DFT results

formula  space group  system  functional  remark  result
rhombohedral Sn4S7Te  #160  +2% biaxial strain in the (0001) plane  DFT-PBEsol  -  ΔE vs. the undeformed cell 4.202 meV/atom; mean in-plane stress σ∥ (positive = tensile) 1.507 GPa
Zr2GeSiO8  I-4  +2% biaxial strain in the (100) plane, other dimensions held  PET-OMat-S+D3(BJ) (machine-learned potential)  -  ΔE vs. the undeformed cell 11.80 meV/atom; mean in-plane stress σ∥ (positive = tensile) 8.755 GPa
monoclinic Ba2Bi2O5  #14  -1.2% biaxial strain in the (001) plane  DFT-PBE  -  ΔE vs. the undeformed cell 2.027 meV/atom; mean in-plane stress σ∥ (positive = tensile) -1.204 GPa
Ga2Al2N3As  P3m1  +1% uniaxial strain along [11-20]  CHGNet 0.3.0 (machine-learned potential)  doubtful: it relaxed to a cell whose proportions differ from the given one's by over 8%  ΔE vs. the undeformed cell 0.405 meV/atom; uniaxial stress (tension positive) 1.032 GPa
tetragonal Cd4SnSiO8  #82  +1.5% uniaxial strain along [001], other dimensions held  DFT-PBE  -  ΔE vs. the undeformed cell 0.954 meV/atom; uniaxial stress (tension positive) 1.353 GPa
rhombohedral magnesium aluminate (MgAl2O4)  #160  -1.5% biaxial strain in the (0001) plane  rigid-ion Morse (force field)  -  ΔE vs. the undeformed cell 5.754 meV/atom; mean in-plane stress σ∥ (positive = tensile) -6.760 GPa
orthorhombic MgZnSnO4  #74  +2.4% biaxial strain in the (001) plane, other dimensions held  SevenNet-l3i5 (machine-learned potential)  -  ΔE vs. the undeformed cell 12.15 meV/atom; mean in-plane stress σ∥ (positive = tensile) 6.492 GPa
alpha-germanium telluride  -  -2% biaxial strain in the (0001) plane  DFT-PBEsol  -  ΔE vs. the undeformed cell 7.255 meV/atom; mean in-plane stress σ∥ (positive = tensile) -2.183 GPa
orthorhombic LaTiO3  Pnma  -0.75% biaxial strain in the (001) plane  PET-OMat-S (machine-learned potential)  -  ΔE vs. the undeformed cell 1.001 meV/atom; mean in-plane stress σ∥ (positive = tensile) -1.699 GPa
rhombohedral LaYGeI2  #160  +2% biaxial strain in the (0001) plane  DFT (LDA)  -  ΔE vs. the undeformed cell 6.357 meV/atom; mean in-plane stress σ∥ (positive = tensile) 1.526 GPa
rhombohedral InAlO3  #155  +2.25% uniaxial strain along [1-100]  DFT-PBEsol  -  ΔE vs. the undeformed cell 3.957 meV/atom; uniaxial stress (tension positive) 5.458 GPa
orthorhombic HfMoO5  #31  -1.2% uniaxial strain along [010]  SevenNet-l3i5+D3(BJ) (machine-learned potential)  -  ΔE vs. the undeformed cell 1.488 meV/atom; uniaxial stress (tension positive) -2.703 GPa